[r²SCAN+rVV10] wurtzite-kesterite ZnAg2SiS4, (011) face: E_surf = 0.46 J/m²
[r²SCAN+U] CuY3O6 in No. 2, (1-10) face: E_surf = 0.96 J/m²
[r2SCAN] Cd9Ru4La11 in No. 65, (010) face: E_surf = 0.82 J/m²
[LDA] Co2Ga3 in P-3m1, (01-12) surface, no spin: E_surf = 1.84 J/m²
[r2SCAN] NaHg2In2 in I4/mmm, (001) surface: E_surf = 0.48 J/m²
[r2SCAN] Zr3Ca2O8 in No. 12, (31-1) face: E_surf = 0.91 J/m²
[r2SCAN] LuP3O9 in No. 9, (111) face (remark: may be polar): E_surf = 0.95 J/m²
[r²SCAN+rVV10] Zn4MgTe5 in No. 119, (101) face: E_surf = 0.50 J/m²
[r2SCAN] Zn2Ge2AsP3 in No. 5, (001) face: E_surf = 0.86 J/m²
[r²SCAN+rVV10] Sc7P3 in P63mc, (11-20) surface: E_surf = 1.58 J/m²
[r2SCAN] BaGe6N8 in Imm2, (110) surface (remark: may be polar): E_surf = 1.94 J/m²
[r2SCAN] YNi3Si2 in C2/m, (11-3) surface: E_surf = 1.72 J/m²
[r²SCAN+rVV10] Ag2HgGeS4 in Pc, (100) surface: E_surf = 0.48 J/m²
[r²SCAN+rVV10] Ag2HgSnTe4 in I-42m, (211) surface: E_surf = 0.40 J/m²
[r2SCAN] Al4ZnNi in No. 141, (110) face, nonmagnetic calculation: E_surf = 1.43 J/m²
[r²SCAN+rVV10] CuLi3S2 in No. 72, (101) face: E_surf = 0.68 J/m²